Simulation summary

amorphous Ga2O3, Ga atom (bonded to 4 O; 2.59 Å from the defect) at an O vacancy (charge 0; the missing O was bonded to 3 Ga; nearest metals Ga at 1.1 Å, Ga at 1.7 Å, Ga at 2.6 Å, Ga at 3.1 Å and Ga at 3.5 Å) by LAK on r²SCAN geometries (remark: such values missed their lab check; a learned potential made the glass) → quadrupole coupling C_Q of ⁷¹Ga 30.5 MHz
InGaZnO4 (amorphous, low density, 5.24 g/cm³), Ga atom (bonded to 4 O; 3.15 Å from the defect) at an O vacancy holding one H (charge -1; as H on metal; the missing O was bonded to 2 In and 1 Ga; nearest metals Ga at 1.8 Å, In at 2.2 Å, In at 2.5 Å, Ga at 3.2 Å and In at 3.5 Å) by LAK on r²SCAN geometries (remark: such values missed their lab check; a learned potential made the glass; metals trap two of the electrons, and in HSE06 such forms are almost never as stable as charge +1; includes a lasting rearrangement of the glass) → quadrupole coupling C_Q of ⁷¹Ga -17.1 MHz
amorphous indium gallium oxide with an atomic In:Ga ratio of 3:1, Ga atom (bonded to 4 O; 3.91 Å from the defect) at an O vacancy holding one H (charge +1; as H on metal; the missing O was bonded to 1 In and 2 Ga; nearest metals Ga at 2.1 Å, In at 2.3 Å, Ga at 2.7 Å, Ga at 3.3 Å and In at 3.5 Å) by LAK on r²SCAN geometries (remark: such values missed their lab check; a learned potential made the glass) → quadrupole coupling C_Q of ⁷¹Ga 32.3 MHz
a-In–Ga–Zn–O with cation ratio In:Ga:Zn = 1:3:2, Ga atom (neighbours O at 1.78, 1.82, 1.86 and 1.88 Å; nearest metal Ga at 3.07 Å; 2.3 Å from the defect) at interstitial H (charge +1; as a hydroxyl; nearest metals Ga at 2.3 Å, Zn at 2.4 Å, Zn at 2.7 Å, Zn at 2.7 Å and Ga at 3.2 Å) by LAK on r²SCAN geometries (remark: such values missed their lab check; a learned potential made the glass) → quadrupole coupling C_Q of ⁷¹Ga -15.2 MHz, field-gradient asymmetry η 0.76